{"compound": "RuCuTi2", "space_group": "No. 123", "system": "in the unit cell of RuCuAl2", "method": "PBE", "density of states within about 0.2 eV of the Fermi level [states/eV per atom]": 0.881, "mean Fermi velocity [10⁵ m/s]": 2.805}
{"compound": "AlGaAs2", "space_group": "Cm", "method": "LDA", "formation energy [eV/atom]": -0.4}
{"compound": "HfSSe", "system": "free-standing 2D crystal", "method": "r²SCAN", "remark": "doubtful: it includes the strain energy of another functional's geometry", "formation energy [eV/atom]": -1.7}
{"compound": "NaPt2S3", "space_group": "No. 166", "method": "rSCAN", "remark": "doubtful: it includes the strain energy of another functional's geometry", "formation energy [eV/atom]": -0.7}